Calculated properties

HN(CH3)2 formation on Hf/N-terminated HfN(100) via Hf(N(CH3)2) + H → Hf + HN(CH3)2 (all species adsorbed) was studied in rev-vdW-DF2 (remark: this method missed its lab check; the saddle is only one stage's, and another may be higher; DFT didn't follow the whole path), where its reaction barrier referenced to the separately adsorbed reactants equals 1.86 eV. Within rev-vdW-DF2, the bimolecular surface step between Ir(acac)* and H* on Ir(100) that yields Ir* + Hacac* (Hacac: acetylacetone (enol), acac: acetylacetonate) (remark: this method missed its lab check; the saddle is only one stage's, and another may be higher; DFT didn't follow the whole path) is found to have a reaction barrier referenced to the separately adsorbed reactants of 1.49 eV. the reaction Ru(EtCp)2* + H* → Ru(EtCp)* + EtCpH* on Ru(10-15) precovered with 11.8 H per nm² (1.69 nm² cell, EtCpH: 1-ethylcyclopentadiene) was studied in r2SCAN+rVV10//rev-vdW-DF2 (remark: the same calculation in rev-vdW-DF2 missed its lab check on clean surfaces' barriers; an adsorbate's ring lies on the surface, and has nearly left its metal; an adsorbed state may be short-lived; the barrier may be too low, as DFT didn't follow the whole path; DFT didn't follow the whole path), where its reaction barrier referenced to the separately adsorbed reactants equals 1.17 eV. Within rev-vdW-DF2, the elementary step Al(N(CH3)2)3* + ZrF4* → Al(N(CH3)2)3F* + ZrF3* over the Al-terminated D023 ZrAl3(110) slab (remark: this method missed its lab check) is found to have a reaction barrier referenced to the separately adsorbed reactants of 1.59 eV. Within rev-vdW-DF2, the reaction Rh(cod)(Cp)* + O* → Rh(cyclo[CCH2CH2CHCHCH2CH2CH])(Cp)* + OH* on Rh(100) (cod: 1,5-cyclooctadiene) (remark: this method missed its lab check) is found to have a reaction barrier referenced to the separately adsorbed reactants of 1.50 eV. the reaction Ti(N(CH3)2)2Cl2* + Si* → Ti(N(CH3)2)2Cl* + SiCl* on Si-terminated C54-TiSi2(111) precovered with 8.8 Si per nm² (1.82 nm² cell) was studied in RPBE//rev-vdW-DF2 (remark: the search may have missed a lower arrangement of the layer; the barrier may be too low, as DFT didn't follow the whole path), where its reaction barrier referenced to the separately adsorbed reactants equals 0.69 eV. Within RPBE//rev-vdW-DF2, the reaction Ni(tmeda)Cl2* + AlH2* → Ni(tmeda)Cl* + AlH2Cl* on Al-terminated NiAl(100) (tmeda: tetramethylethylenediamine) (remark: the barrier may be too low, as DFT didn't follow the whole path; the barrier may be far too high, as the path may not begin at the reactant's lowest pose) is found to have a reaction barrier referenced to the separately adsorbed reactants of 0.56 eV. Within optB88-vdW//rev-vdW-DF2, MoOF4* + B* → MoOF3* + BF* on Mo(110) (23.2 B/nm² precoverage) (cell cross-section 1.12 nm^2) (remark: the same calculation in rev-vdW-DF2 missed its lab check on clean surfaces' barriers; the barrier may be too high, as the path starts above the reactants' lowest state; the barrier may be too low, as DFT didn't follow the whole path; DFT didn't follow the whole path) is found to have a reaction barrier referenced to the separately adsorbed reactants of 0.82 eV. Within optB88-vdW//rev-vdW-DF2, the reaction Mo(N(CH3)2)2* + H* → Mo(N(CH3)2)* + HN(CH3)2* on Mo/Si-terminated tetragonal MoSi2(110) (remark: the same calculation in rev-vdW-DF2 missed its lab check; the saddle is only one stage's, and another may be higher; DFT didn't follow the whole path) is found to have a reaction barrier referenced to the separately adsorbed reactants of 1.30 eV. *RuF5 + *AlH2 → *RuF4 + *AlH2F on the mixed Al/Ru-terminated RuAl(110) surface was studied in rev-vdW-DF2 (remark: this method missed its lab check; the saddle has no imaginary mode on a rigid slab; a lower minimum lies just before the saddle; the top lies below the separated reactants or products), where its reaction barrier referenced to the separately adsorbed reactants equals -0.14 eV. Within optB88-vdW//rev-vdW-DF2, the reaction NH* + O* → OH* + N* on Pt(111) (remark: the same calculation in rev-vdW-DF2 missed its lab check) is found to have a reaction barrier referenced to the separately adsorbed reactants of 1.59 eV.